Computed values

When a single gallium adatom on a bare AlN(10-10) surface is calculated with transition-state theory on rev-vdW-DF2 with r2SCAN+rVV10's prefactor (remark: the same calculation in r2SCAN+rVV10 missed its lab check on barriers; only a scale, as the barrier is under 3 kT), the single-path hopping rate in the most favorable direction at 400 °C is 1.5e+11 s⁻¹.
We ran transition-state theory on r2SCAN+rVV10 on an Al adatom on Os(0001) (remark: this method missed its lab check on barriers) and found that its single-path hopping rate in the most favorable direction at 25 °C is 8.8e+07 s⁻¹, its single-path hopping rate in the most favorable direction at 100 °C is 7.7e+08 s⁻¹, its single-path hopping rate in the most favorable direction at 250 °C is 9.1e+09 s⁻¹ and its single-path hopping rate in the most favorable direction at 400 °C is 3.6e+10 s⁻¹.
When an isolated titanium adatom on the (111) surface of silver subjected to 1.5% tensile biaxial strain is calculated with transition-state theory on RPBE with r2SCAN+rVV10's prefactor (remark: not checked against measurements; only a scale, as the barrier is under 3 kT), the single-path hopping rate in the most favorable direction at 25 °C is 9.5e+11 s⁻¹, the single-path hopping rate in the most favorable direction at 100 °C is 1.1e+12 s⁻¹, the single-path hopping rate in the most favorable direction at 250 °C is 1.2e+12 s⁻¹ and the single-path hopping rate in the most favorable direction at 400 °C is 1.3e+12 s⁻¹.
When a lone W adatom on the Ru-alloyed Ta(110) surface, with Ru in 25% of top-layer sites is calculated with transition-state theory on r2SCAN+rVV10 (remark: not checked against measurements; the added element's arrangement is assumed), the single-path hopping rate in the most favorable direction at 25 °C is 8.1e-17 s⁻¹, the single-path hopping rate in the most favorable direction at 100 °C is 4.7e-11 s⁻¹, the single-path hopping rate in the most favorable direction at 250 °C is 0.00017 s⁻¹ and the single-path hopping rate in the most favorable direction at 400 °C is 0.75 s⁻¹.
We ran transition-state theory on PBEsol with r2SCAN+rVV10's prefactor on a Pd adatom on Pt(100) (remark: the same calculation in r2SCAN+rVV10 missed its lab check on barriers) and found that its single-path hopping rate in the most favorable direction at 25 °C is 0.00068 s⁻¹, its single-path hopping rate in the most favorable direction at 100 °C is 0.93 s⁻¹, its single-path hopping rate in the most favorable direction at 250 °C is 3400 s⁻¹ and its single-path hopping rate in the most favorable direction at 400 °C is 330000 s⁻¹.
We ran transition-state theory on rev-vdW-DF2 with r2SCAN+rVV10's prefactor on a single adatom of O on a one-layer-thick MoTe2 sheet (remark: the same calculation in r2SCAN+rVV10 missed its lab check on barriers) and found that its single-path hopping rate in the most favorable direction at 25 °C is 0.027 s⁻¹, its single-path hopping rate in the most favorable direction at 100 °C is 18 s⁻¹, its single-path hopping rate in the most favorable direction at 250 °C is 32000 s⁻¹ and its single-path hopping rate in the most favorable direction at 400 °C is 2e+06 s⁻¹.
We ran transition-state theory on r2SCAN+rVV10 with PBEsol's prefactor on a single Co adatom on two layers of pseudomorphic Ni on Cu(100) (remark: not checked against measurements; the added element's arrangement is assumed) and found that its single-path hopping rate in the most favorable direction at 25 °C is 0.31 s⁻¹, its single-path hopping rate in the most favorable direction at 100 °C is 130 s⁻¹, its single-path hopping rate in the most favorable direction at 250 °C is 130000 s⁻¹ and its single-path hopping rate in the most favorable direction at 400 °C is 6e+06 s⁻¹.
We ran transition-state theory on r2SCAN+rVV10 with PBEsol's prefactor on a single Al adatom on Rh(111) under 3% of biaxial compression (remark: not checked against measurements; the slab's magnetism may be an artefact; only a scale, as the barrier is under 3 kT) and found that its single-path hopping rate in the most favorable direction at 400 °C is 2e+11 s⁻¹.
We ran transition-state theory on PBEsol with r2SCAN+rVV10's prefactor on a single F adatom on Au(111) (remark: the same calculation in r2SCAN+rVV10 missed its lab check on barriers) and found that its single-path hopping rate in the most favorable direction at 25 °C is 1.7e+11 s⁻¹.
We ran transition-state theory on rev-vdW-DF2 on a single Sb adatom on a clean TiN(111) slab terminated by Ti (remark: the same calculation in r2SCAN+rVV10 missed its lab check on barriers; the search for paths was incomplete; the program warned about an electronic state) and found that its single-path hopping rate in the most favorable direction at 25 °C is 4.2e+10 s⁻¹.
We ran transition-state theory on r2SCAN+rVV10 on a single W adatom on two layers of pseudomorphic Ag on W(110) (remark: not checked against measurements; a lower site may have been missed; the adatom is metastable, as it's lower once it enters or rearranges the surface; a lower route may have been missed; the added element's arrangement is assumed) and found that its single-path hopping rate in the most favorable direction at 25 °C is 4.6e+06 s⁻¹, its single-path hopping rate in the most favorable direction at 100 °C is 6.2e+07 s⁻¹, its single-path hopping rate in the most favorable direction at 250 °C is 1.2e+09 s⁻¹ and its single-path hopping rate in the most favorable direction at 400 °C is 6.2e+09 s⁻¹.
When a single chromium adatom on a bare MgO(100) surface is calculated with transition-state theory on HSE06//r2SCAN+rVV10 with r2SCAN+rVV10's prefactor (remark: the same calculation in r2SCAN+rVV10 missed its lab check on barriers), the single-path hopping rate in the most favorable direction at 25 °C is 4.9e+08 s⁻¹, the single-path hopping rate in the most favorable direction at 100 °C is 2.4e+09 s⁻¹, the single-path hopping rate in the most favorable direction at 250 °C is 1.5e+10 s⁻¹ and the single-path hopping rate in the most favorable direction at 400 °C is 4.1e+10 s⁻¹.